Simulation summary

Within harmonic transition-state theory on RPBE//rev-vdW-DF2, the reaction Ru(hfac)2(CO)2* → Ru(hfac)2(CO)* + CO* on Ru(0001) precovered with 3.8 CO per nm² (1.59 nm² cell, hfac: hexafluoroacetylacetonate) (remark: any barrier to entering the layer is left out; may be too fast, as any rise to the separated fragments isn't counted) is found to have a log10 of the probability of reaction per impinging gas molecule at 300 °C, provided the layer does not block it of -22.8.

the reaction MoHCp(CO)3* → MoCp(CO)3* + H* on Mo(110) precovered with 9.1 CO per nm² (slab area 1.75 × 10⁻¹⁴ cm² per cell) was studied in harmonic transition-state theory on optB88-vdW//rev-vdW-DF2 (remark: the same calculation in rev-vdW-DF2 missed its lab check on clean surfaces' barriers; any barrier to entering the layer is left out; may be too fast, as any rise to the separated fragments isn't counted), where its log10 of the probability of reaction per impinging gas molecule at 300 °C, provided the layer does not block it equals 0.0.

the reaction SiHCl3* → SiCl3* + H* on Si-terminated MnP-type RhSi(011) (axes b < a < c) precovered with 3.8 CH2CHCH2 per nm² (slab area 1.58 × 10⁻¹⁴ cm² per cell) was studied in harmonic transition-state theory on RPBE//rev-vdW-DF2 (remark: the layer has a lower arrangement that the search missed; the layer rearranges into a higher form than its reference, and a lower one may exist; any barrier to entering the layer is left out; may be too fast, as any rise to the separated fragments isn't counted; further bonds break past the saddle), where its log10 of the probability of reaction per impinging gas molecule at 300 °C, provided the layer does not block it equals -8.9.

the formation of OH* and H* from H₂O* on the Rh(211) slab with Cp preadsorbed at a surface density of 1.7 nm⁻² (slab area 1.78 × 10⁻¹⁴ cm² per cell) was studied in harmonic transition-state theory on optB88-vdW//rev-vdW-DF2 (remark: the same calculation in rev-vdW-DF2 missed its lab check on clean surfaces' barriers; the search may have missed a lower arrangement of the layer; any barrier to entering the layer is left out), where its log10 of the probability of reaction per impinging gas molecule at 300 °C, provided the layer does not block it equals -2.4.